When an O atom (bonded to 1 In and 3 Zn; 3.57 Å from the defect) at interstitial H (charge -1; as a hydroxyl; nearest metals Ga at 2.4 Å, Ga at 2.4 Å, Zn at 2.6 Å, Zn at 3.1 Å and Zn at 3.1 Å) in amorphous InGaZnO4 is calculated with r2SCAN (remark: such values missed their lab check; a learned potential made the glass; metals trap two of the electrons, and in HSE06 such forms are almost never as stable as charge +1; includes a lasting rearrangement of the glass), the ¹⁷O quadrupolar coupling constant C_Q is 3.32 MHz and the asymmetry parameter η of the electric field gradient tensor is 0.85.